Calculated properties

Task: estimate the DFT (r2SCAN) result for Ru interstitial in a-As2Se3 (total charge 0, sample mean over the set of cells) (remark: a learned potential made the glass; the guest binds to a flaw of the glass in some cells).
Answer: atoms-in-molecules charge of Ru in the pre-migration state 0.33 e, net spin moment at the initial site of the migration path 1 Bohr magnetons, nearest-neighbour distance of Ru in the initial state of migration 2.38 Å and host strain energy at the start of the migration path 2.69 eV

Q: What does r²SCAN on r²SCAN+rVV10 geometries give for a surface Ru atom (bonded to 9 Ru, and to O of the adsorbate; 1.1 Å below the adsorbate-free surface's top heavy atom; one of 2 alike) beside intact adsorbed Hf(OtBu)4 on O-precovered Ru(0001) (0.25 ML, hcp sites, 2×2) (θ = 0.57 nm⁻²) (remark: a bond of the surface opens)?
A: The Bader charge on Ru in the ground state is 0.16 e, the atoms-in-molecules (AIM) charge on Ru with the core vacancy present and its charge counted is -0.13 e and the range of initial-state Ru 3d5/2 core-level shifts among like atoms (max − min) is 0.09 eV.